{"compound": "Ir2Si2Sr", "space_group": "I4/mmm, tetragonal", "system": "(100)-oriented surface, thickness t = 8.2 Å", "method": "DFT (r2SCAN)", "DOS within ~0.2 eV of E_F [states/eV per atom]": 0.354}
{"compound": "MoTa5", "space_group": "C2/m, monoclinic", "system": "(100)-oriented surface, thickness t = 14.7 Å", "method": "r2SCAN+SOC", "DOS within ~0.2 eV of E_F [states/eV per atom]": 0.862}